Computed values

r²SCAN run on CaZn₄Ge₃ (P4/mmm) finished: Fermi-level DOS projected onto Ca 3d orbitals (per eV per Ca atom) = 0.13, Fermi-level DOS projected onto Zn 3d orbitals (per eV per Zn atom) = 0.009, Fermi-level DOS projected onto Ge 4s orbitals (per eV per Ge atom) = 0.018, Fermi-level DOS projected onto Ge 4p orbitals (per eV per Ge atom) = 0.23
r²SCAN run on Mg₆NiPt₅ (Cmmm) finished: CIELAB lightness = 83, colour parameter a* = 0.00, b* value = 2, C*ab = 2
r2SCAN+rVV10 run on C₁₂H₁₅NO₆ (P2₁) finished: computed electronic band gap = 2.92 eV
r2SCAN shifted to the HSE06 gap run on LiRuF₅ (C2/c) finished: index of refraction for b-polarized light (589 nm) = 1.66, index of refraction at 589 nm approximately perpendicular to the bc-plane = 1.71, refractive index at 589 nm at 4° to the c axis = 1.85
r²SCAN run on SrHg₂F₈ (I422) finished: volume per atom = 16.6 Å^3/atom
r²SCAN run on Na₂AcAlH₈ (P2/m) finished: H 1s orbital occupancy per atom = 1.2, occupied H 1s band centre relative to the VBM = -2.90 eV
r²SCAN run on La4ScMg3 (P4/mmm) finished: computed electronic band gap = 0.00 eV
r2SCAN+rVV10 run on SnP₂O₃Cl₈ (P1̄) finished: O 2p orbital occupancy per atom = 5.0, occupied O 2p band centre relative to the VBM = -3.49 eV, Cl 3p orbital occupancy per atom = 5.3, occupied Cl 3p band centre relative to the VBM = -1.99 eV
r2SCAN+U run on V₃Sb(PO₄)₄ (Pm) finished: volume per atom = 12.4 Å^3/atom
r²SCAN run on Nb₂PdSn (P2₁/m) finished: energy width ΔE of the hyperbolic window = 0.00 eV, mean imaginary part of the interband dielectric function from 800 to 2500 nm = 51
r²SCAN run on CrFe2Pd9 (P4/mmm) finished: computed electronic band gap = 0.00 eV
r²SCAN run on BaCa₂LaPt (P4/mmm) finished: avg. Bader charge (Ba) = 0.59 e, avg. Bader charge (Ca) = 1.15 e, avg. Bader charge (La) = 0.12 e, avg. Bader charge (Pt) = -3.01 e